Calculated properties

Calculations on an O atom (bonded to 1 In, 1 Ga and 2 Zn; 3.10 Å from the defect) at an O vacancy (charge 0; the missing O was bonded to 2 In and 2 Zn; nearest metals In at 1.4 Å, Zn at 2.0 Å, Zn at 2.0 Å, Zn at 3.3 Å and Ga at 3.3 Å) in amorphous InGaZnO4 (cooled at 270 K/ps) with LAK on r²SCAN geometries (remark: such values missed their lab check; a learned potential made the glass; the structure isn't a minimum in HSE06; includes a lasting rearrangement of the glass) yield an oxygen-17 quadrupolar coupling C_Q of -1.98 MHz.